Computed values

* trigonal TiNbC (P-3m1), P-3m1 configuration, 12% heteroatomic pairs: PET-OMat-S (machine-learned potential) heat of formation -0.58 eV per atom
* rhombohedral ordered Pb3Mo0.5W1.5O9 (R3): MS0 (remark: doubtful: it includes the strain energy of another functional's geometry) heat of formation -1.74 eV per atom
* tetragonal MoZn4Cd2 (I4/mmm): HSE06 heat of formation 0.09 eV per atom
* tetragonal MgPd5Al2 (I4/mmm): r2SCAN heat of formation -0.80 eV per atom
* tetragonal TlSnBi (I4mm): HSE06 (remark: doubtful: it includes the strain energy of another functional's geometry) heat of formation 0.10 eV per atom
* monoclinic ordered Y2Se0.5Te2.5 (C2/m): PBEsol heat of formation -1.42 eV per atom
* GdAu6Si2 (P4/mmm): HSE06 heat of formation -0.35 eV per atom
* orthorhombic YAgAl (Imm2): HSE06 heat of formation -0.50 eV per atom
* tetragonal YV2Al4 (I4/mmm): PBEsol heat of formation -0.35 eV per atom
* tetragonal Ca3RuFe2O9 (P4/mmm): PBEsol heat of formation -2.01 eV per atom
* tetragonal Sc2IrCo (P4/mmm): PBEsol heat of formation -0.69 eV per atom
* rhombohedral Ga2Al5N4Bi3 (R3m): PET-OMAD-S (machine-learned potential) heat of formation -0.50 eV per atom